First-principles data

InAl$_{2}$P$_{2}$As (P3m1) was studied in PBEsol, where its m$_{e}$* equals 0.34 m_0.
Within GFN1-xTB (tight binding), InGaPAs (P3m1) (+0.8% biaxial strain in the (10-10) plane) is found to have a softest optical mode frequency at q = 0 (negative if unstable) of 27.38 cm-1.
Within r2SCAN, Ti$_{3}$HfCu$_{2}$ (P4/mmm) (on the lattice of Sc3HfCu2) is found to have a ρ × λ (directional average) of 15.63 10⁻¹⁶ Ω m², a ρλ perpendicular to the c-axis of 13.13 10⁻¹⁶ Ω m² and a (ρλ)_c of 25.25 10⁻¹⁶ Ω m².
Within PET-OMAD-S (machine-learned potential), CsF2 (I4/mmm) (+5.4% shear strain between [110] and [001]) is found to have a softest optical mode frequency at q = 0 (negative if unstable) of 115.3 cm-1.
Within GW (G0W0 from HSE06), InGa2BP4 (R3m) (+1% biaxial strain in the (0001) plane) is found to have a calculated energy band gap of 1.05 eV.
CaAl$_{2}$S$_{4}$ (R-3m) (+1.5% shear strain between [1-100] and [0001]) was studied in r²SCAN+D3(BJ), where its softest optical mode frequency at q = 0 (negative if unstable) equals 57.31 cm-1.
Rb2PtTe2 (Immm) was studied in PBEsol, where its enthalpy of formation equals -0.78 eV atom⁻¹.
Au$_{6}$LiAg (Cmmm) was studied in PBEsol (remark: without LO-TO splitting), where its highest optical phonon frequency at Γ equals 291 cm-1.
Within PBEsol, Ba2Zn2SiPb (P-6m2) (+0.75% shear strain between [1-100] and [11-20]) is found to have an average DOS within approximately ±0.2 eV of the Fermi level of 0.367 states/eV per atom, an energy relative to the unstrained structure of 0.159 meV/atom and a stress in shear of 0.222 GPa.
Within r2SCAN, Hf2CuRh (P4/mmm) is found to have a mass density of 12.81 g/cm3, a mean nearest-neighbour distance of 2.799 Å, a lattice parameter along the a axis of 3.227 Å, a unit-cell parameter c of 6.512 Å and a mean bond length between the Cu site and its 8 nearest neighbours of 2.794 Å.
BeGePAs (I2$_{1}$2$_{1}$2$_{1}$) was studied in r2SCAN, where its incompressibility equals 84 GPa.
Within BEEF-vdW, Hg$_{2}$SeTe (P3m1) (+2.25% uniaxial strain along [1-100]) is found to have a mean atomic volume of 35.4 Å^3/atom.
Within PBEsol, MgNb$_{2}$Ru$_{3}$ (P4/mmm) is found to have a Hill shear modulus of 93.02 GPa, a VRH-averaged elastic modulus E of 238.7 GPa, a C$_{11}$ of 338.2 GPa, a C$_{12}$ of 154.7 GPa, a C$_{13}$ of 102.2 GPa and a C$_{33}$ of 276.1 GPa.
Ca$_{3}$PtAl$_{3}$Sn$_{2}$ (P-62m) was studied in PET-OMAD-S (machine-learned potential) (remark: without LO-TO splitting), where its highest optical phonon frequency at Γ equals 333 cm-1.
Within HSE06, MgZrZnSn (Pmmm) is found to have an average DOS within approximately ±0.2 eV of the Fermi level of 0.266 states/eV per atom and a mean magnitude of the group velocity on the Fermi surface of 7.817 10⁵ m/s.
NiAs-type MgTe (+1.5% biaxial strain in the (0001) plane, other dimensions held) was studied in r2SCAN, where its energy relative to the unstrained structure equals 4.405 meV/atom and its average of the two in-plane principal stresses (tension taken as positive) equals 1.729 GPa.
Within r²SCAN+D3(BJ), As$_{3}$PTe$_{6}$ (Cm) is found to have an average distance between As and its 3 nearest neighbours of 2.763 Å and an average distance between P and its 3 nearest neighbours of 2.600 Å.
Within LMBJ, AlB$_{3}$N$_{4}$ (P-43m) (-1.5% uniaxial strain along [110], other dimensions held) is found to have a calculated min. direct gap of 4.988 eV.
HfNbSn (I4/mmm) was studied in PET-MAD-S 1.6 (machine-learned potential), where its C$_{44}$ equals 47.64 GPa and its polycrystalline Poisson's ratio ν (Hill average) equals 0.387.
Ga$_{5}$In$_{3}$P$_{8}$ (P3m1) was studied in PBEsol, where its mean atomic volume equals 22.0 Å^3/atom.
Within EAM (force field), CuAl (Pm-3m) (+2.4% biaxial strain in the (001) plane) (remark: without LO-TO splitting) is found to have a highest optical phonon frequency at Γ of 341 cm-1.
PtNiSi$_{2}$ (Pmc2$_{1}$) was studied in WC, where its average DOS within approximately ±0.2 eV of the Fermi level equals 0.239 states/eV per atom.
Y$_{6}$InBiO$_{2}$ (Fm-3m) was studied in HSE06, where its mean atomic volume equals 21.8 Å^3/atom.
Within LDA, TaVNi6 (Cmmm) is found to have an average DOS within approximately ±0.2 eV of the Fermi level of 0.556 states/eV per atom.